DFT results

[PBEsol] WAlCN (P3m1): lowest zone-center optical phonon frequency (negative if imaginary) = 141.4 cm-1
[PET-MAD-S 1.6+D3(BJ) (machine-learned potential)] aluminum monotelluride (P-3m1): lowest zone-center optical phonon frequency (negative if imaginary) = 55.96 cm-1
[r2SCAN] In2RhY (Cmcm), +1.6% biaxial strain in the (100) plane: lowest zone-center optical phonon frequency (negative if imaginary) = 80.62 cm-1
[MACE-MPA-0 (machine-learned potential)] RuAl2 (Fddd), -0.75% uniaxial strain along [010]: lowest zone-center optical phonon frequency (negative if imaginary) = 129.2 cm-1
[PBEsol] CoGeN2 (P6_3/mmc): lowest zone-center optical phonon frequency (negative if imaginary) = 67.77 cm-1
[LDA+SOC] TaO (R-3m): lowest zone-center optical phonon frequency (negative if imaginary) = 186.2 cm-1
[PBEsol] GaMg3 (I4/mmm): lowest zone-center optical phonon frequency (negative if imaginary) = 122.3 cm-1
[r2SCAN] B11 CuTi, +4.5% shear strain between [100] and [001]: lowest zone-center optical phonon frequency (negative if imaginary) = 169.0 cm-1
[MACE-MPA-0+D3(BJ) (machine-learned potential)] H4SnNCl3 (R3), at 4.5 GPa: lowest zone-center optical phonon frequency (negative if imaginary) = 35.47 cm-1
[PBEsol] AuAgBa2Sb2 (Pc), +0.5% uniaxial strain along [100]: lowest zone-center optical phonon frequency (negative if imaginary) = 43.39 cm-1
[r2SCAN] LaPt2Mg2 (P4/mmm): lowest zone-center optical phonon frequency (negative if imaginary) = 63.39 cm-1, basal-plane resistivity due to electron-phonon scattering at 300 K = 15.28 uOhm cm, phonon resistivity ρ_ph parallel to c at T = 300 K = 24.94 uOhm cm, λ_e-ph = 0.353, mean free path l_e of conduction electrons at 300 K = 8.839 nm
[r2SCAN] Ga3La2Sr (P4/mmm): lowest zone-center optical phonon frequency (negative if imaginary) = 52.67 cm-1